AlN [P63mc], C on N's site at the threading screw (c-type) dislocation, Burgers vector [0001], line along [0001], lowest core structure found, one defect per 10.0 Å of line / r2SCAN (remark: this method missed its lab check in Si) / E$_{b}$ to the dislocation (q = -1, E$_{b}$ > 0 attractive): 1.54 eV / E$_{b}$ to the dislocation (q = +1, E$_{b}$ > 0 attractive): 4.42 eV / E$_{b}$ to the dislocation (q = 0, E$_{b}$ > 0 attractive): 2.14 eV
fluorinated monoclinic HfO2(001), with 7.6 bridging F per nm², surface Hf atom (bonded to 2 F and 3 O, and to 2 F of the adsorbate; 0.8 Å below the adsorbate-free surface's top heavy atom) beside reacted F2 (split into 2 × F (on Hf)), coverage 0.95 per nm² / r2SCAN+rVV10 (remark: one of several forms of this termination; the surface is metastable, as it has a lower form; other products may be lower) / minimum bond distance r$_{min}$(Hf–F): 1.89 Å / largest bond length d(Hf–F): 2.10 Å / minimum bond distance r$_{min}$(Hf–O): 2.11 Å / largest bond length d(Hf–O): 2.27 Å / Hf–F bond length to the adsorbate: 2.09 Å
amorphous In-Zn oxide (In:Zn = 1:1), O atom (bonded to 2 In and 2 Zn; 2.86 Å from the defect) at an O vacancy (charge 0; the missing O was bonded to 2 In and 2 Zn; nearest metals In at 1.4 Å, Zn at 1.7 Å, In at 2.6 Å, Zn at 2.7 Å and Zn at 3.0 Å) / r2SCAN (remark: such values missed their lab check; a learned potential made the glass; it may ionize in a larger cell) / ¹⁷O QCC (C_Q): -1.78 MHz / quadrupolar asymmetry: 0.69
Ru(dmbd)(CO)3 adsorbed on Al-terminated RuAl(100) precovered with 14.9 Al per nm², 1.61 nm² cell, dmbd: 2,3-dimethylbutadiene / rev-vdW-DF2 (remark: this method missed its lab check on clean surfaces; the surface itself rearranges; an adsorbed state may be short-lived; the layer is metastable) / E$_{ad}$ (negative = bound): -2.11 eV / shift in adsorption energy vs. the clean surface (positive if weaker): -0.83 eV
decomposition of WF$_{6}$* to WF$_{5}$* + F* over silicon-terminated tetragonal WSi$_{2}$(112) with preadsorbed hydrogen (7.2 atoms/nm²), surface cell area 1.24 nm² / rev-vdW-DF2 (remark: this method missed its lab check on clean surfaces' barriers; the layer rearranges into a higher form than its reference, and a lower one may exist; any barrier to entering the layer is left out; only an estimate, as no saddle converged) / apparent activation energy relative to the gas-phase reactant: -0.25 eV
zinc-blende aluminum antimonide, Pd incorporated on the Al sublattice / HSE06 (remark: spin-orbit coupling matters here, and is left out; less sure for a partly filled d or f shell; a charge may not be stable) / (-3/-2) thermodynamic transition level above the valence band edge: 1.64 eV / (-3/-2) thermodynamic transition level below the conduction band edge: 0.12 eV
α-cristobalite SiO2(101) with 4.9 single silanols per nm², band of the Si-O stretch of O bonded to Mo and Si (mixed with the Si-O stretch of OH bonded to Si; Mo-O stretch of O bonded to Mo and Si; one mode per cell) at the reacting site after the step O-MoCl4* + N2H4 → O-MoCl3(NHNH2)* + HCl (earlier: MoCl5 binds at O-H and loses Cl as HCl), 1.6 nm² cell / rev-vdW-DF2 (remark: such values missed their lab check in r2SCAN+rVV10; the product may have lower forms) / harmonic frequency ω: 958 1/cm
Si (Fd-3m) with Be on 0.781% of the Si sites (3.9×10²⁰ cm⁻³), periodic array of neutral dopants, at the undoped r2SCAN lattice, no spin-orbit coupling / TASK on r2SCAN geometries (remark: not checked against measurements) / number of valence-band holes per acceptor: 2
CH$_{3}$O on Ir(100), surface cell area 1.19 nm² / rev-vdW-DF2 / work function at a coverage of 0.8 per nm²: 5.34 eV / q$_{Bader}$ per adsorbate (average, 0.8 nm⁻²): -0.38 e / work function at a coverage of 2.5 per nm²: 4.60 eV / q$_{Bader}$ per adsorbate (average, 2.5 nm⁻²): -0.40 e / work function at a coverage of 4.2 per nm²: 4.06 eV / q$_{Bader}$ per adsorbate (average, 4.2 nm⁻²): -0.41 e
Ge on Zr's site in amorphous Zr41Si11N48, mean over sites / RPBE on r2SCAN geometries (remark: not checked against measurements; a learned potential made the glass; some hops differ from the host atom's; sites were chosen for an easy hop of the host's atom) / defect-pair binding energy with a neighbouring V_Zr (positive: attractive, negative: repulsive): 0.38 eV
(2×2)-O/Ru(0001), 0.25 ML in hcp hollow sites, band of the antisymmetric C-H stretch of CH3 bonded to N (the higher in wavenumber of 2 such; one mode per cell) at the reacting site after the step SiMe3(NMe2) → SiMe3* + NMe2*, cell area 1.0 nm² / PBEsol (remark: such values missed their lab check in r2SCAN+rVV10; the product may have lower forms) / harmonic frequency ω: 2992 1/cm
amorphous In-Zn oxide (In:Zn = 1:3), O atom (bonded to 2 In and 2 Zn; 3.50 Å from the defect) at interstitial H (charge -1; as a hydroxyl; nearest metals In at 2.5 Å, Zn at 2.5 Å, Zn at 2.6 Å, Zn at 2.6 Å and Zn at 2.7 Å) / r2SCAN (remark: such values missed their lab check; a learned potential made the glass; it may ionize in a larger cell; metals trap two of the electrons, and in HSE06 such forms are almost never as stable as charge +1; includes a lasting rearrangement of the glass) / ¹⁷O QCC (C_Q): -0.87 MHz / quadrupolar asymmetry: 0.25
amorphous In-Ga-Zn-O (In:Ga:Zn = 3:2:1), Ga atom (bonded to 5 O at 1.82 to 2.05 Å), no defects, quench #7 / r2SCAN with semicore states (remark: such values missed their lab check; a learned potential made the glass) / ⁷¹Ga quadrupolar coupling constant C_Q: 11.8 MHz
bare (10-10) face of GaN, N atom (in H7NSi3; bonded to 3 Si) of reacted trisilylamine (split into H7NSi3 (on N) and 2 × H (on Ga)), coverage 1.01 × 10¹⁴ cm⁻² / HSE06 ΔSCF on r2SCAN+rVV10 geometries (remark: not checked against measurements; other products may be lower) / nitrogen 1s core-electron binding energy shift (ΔCEBE) from N bonded to 3 Si in gaseous SiH$_{3}$(NSi$_{2}$H$_{6}$): -0.72 eV
clean p(2×2)-reconstructed Si$_{0.5}$Ge$_{0.5}$(100) surface with asymmetric dimers, C atom (bonded to 3 H and N; one of 6 alike) of intact adsorbed HfCp(NMe2)3, coverage 0.82 × 10¹⁴ cm⁻² / HSE06 ΔSCF on r2SCAN+rVV10 geometries (remark: its lab check passed, but had no case like this; one random arrangement of the alloy; partly dissociated, with a bond stretched by over 18%; at best metastable, as a reacted form is lower) / C 1s binding energy (referenced to the vacuum level of the adsorbate-free surface, calibrated to one measured line): 290.06 eV
clean (100) face of germanium with p(2×2)-ordered buckled dimers, gain peak (mostly the antisymmetric deformation of CH3 bonded to N; the lower in wavenumber of 2 such) in the infrared difference spectrum (after less before, reacting groups only, field normal to the surface, 20 cm-1 line width) of the step Hf(NMe2)4 → Hf(NMe2)3* + NMe2*, cell area 1.3 nm² / r2SCAN+rVV10 (remark: not checked against measurements; the product may have lower forms) / gain in integrated IR intensity per cell, taken as that of one line of matching height: 9.8 km/mol
AlCTi$_{2}$ [#194], F diffusing interstitially, in the (001) plane, along the fastest direction, HF and H$_{2}$ at 1 bar each, hypothetical dilute solid solution with no compound phases / PBEsol + harmonic transition-state theory on rescaled r2SCAN geometries and vibrations (remark: not checked against measurements; one saddle of the network is mostly a move of host atoms, with an assumed prefactor) / log10 permeability in atoms/(m·s) at 400 °C: 12.1 / log10 permeability in atoms/(m·s) at 800 °C: 14.4
the reaction cyclo[CCHCHCHCH]* → cyclo[CCCHCHCH]* + H* on Mo/N-terminated β-Mo2N(001) / optB88-vdW//rev-vdW-DF2 (remark: the same calculation in rev-vdW-DF2 missed its lab check) / activation energy from the adsorbed reactant: 0.58 eV
Al$_{2}$Y [#227], additional atom of yttrium, kick-out configuration on an Al site / r2SCAN / relaxation volume V$_{rel}$ calculated with a supercell of 192 lattice sites: 46.1 Å³ / separation between the defect atom and its nearest Al neighbour: 2.93 Å
reaction Cu(P(CH3)3)(Cp)* → Cu(cyclo[CCHCHCHCH])(P(CH3)3)* + H* on Al-terminated θ-CuAl2(001) precovered with 21.9 Cu per nm², surface cell area 1.83 nm² / RPBE//rev-vdW-DF2 (remark: an adsorbate's ring lies on the surface, and has nearly left its metal; it may split as it lands; the layer has a lower arrangement that the search missed; the surface itself rearranges; the layer is metastable) / activation energy from the adsorbed reactant: 1.55 eV
rhodium silicide [#62], Re diffusing interstitially, cell setting with b < a < c / PBEsol on r2SCAN geometries (remark: not checked against measurements) / migration energy along [010]: 1.45 eV / migration energy in the (001) plane: 2.58 eV / migration energy for three-dimensional diffusion: 2.58 eV / highest saddle-point energy along the Re diffusion path relative to bulk Re: 5.56 eV / ΔE (true interstitial − most stable form, on a host atom's site): 0.65 eV / activation energy for migration as a true interstitial, with no stop on a host atom's site: 0.80 eV
reaction AlH3(N(CH3)3)* → AlH2(N(CH3)3)* + H* on Al/Ir-terminated IrAl(110) precovered with 15.6 Ir per nm², surface cell area 1.02 nm² / rev-vdW-DF2 (remark: this method missed its lab check on clean surfaces' barriers; the clean surface's value is doubtful) / transition-state destabilization relative to the clean surface, both energies referenced to the gas (positive = less stable): -0.43 eV
clean Ni(111), band of the antisymmetric Mo-O stretch of O bonded to Mo and Ni (one mode per cell) at the reacting site after the step MoO2Cl2 → MoO2Cl* + Cl*, cell area 0.8 nm² / rev-vdW-DF2 (remark: not checked against measurements; the product may have lower forms) / infrared intensity I$_{⊥}$ (per cell, field perpendicular to the surface plane): 0.0 km/mol
tungsten carbide [#187], In incorporated on the W sublattice, chemical potentials bounded by the elemental phases or spontaneous vacancy formation, competing compounds not considered / RPBE on r2SCAN geometries (remark: not checked against measurements) / defect formation energy of dissolved In, W-rich chemical potentials, bulk In reference: 5.93 eV / defect formation energy of dissolved In, C-rich chemical potentials, bulk In reference: 5.53 eV